Compound  Space group  Case  Method  Ionization potential [eV]
orthorhombic MgSiN2  Pna21  (100) surface  DFT-r2SCAN  4.91
ordered In0.5GaAl0.5O3(1 1 0)  C2/c, No. 15  -  DFT-r2SCAN  6.96
Sb2AsS2(2 0 -1)  C2/m, No. 12  -  r2SCAN+rVV10  4.52
NbO2I(1 0 0)  Pnma, No. 62  -  r2SCAN+D4  5.93